Calculated properties

orthorhombic B2CoMn (100) surface (space group Pmn2_1), 7.5 Å thick
functional: GGA-PBEsol
computed energy band gap: 0.00 eV

rhombohedral BiSb (space group R3m)
functional: rSCAN
remark: doubtful: so small a gap may close between the k-points
computed energy band gap: 0.04 eV